Simulation summary

Q: What does LDA give for IrRhO₄ (Cmmm) (remark: doubtful: it includes the strain energy of another functional's geometry)?
A: The excess enthalpy over a mechanical mixture of P42/mnm RhO₂ and P42/mnm IrO₂ is -23.59 meV atom⁻¹.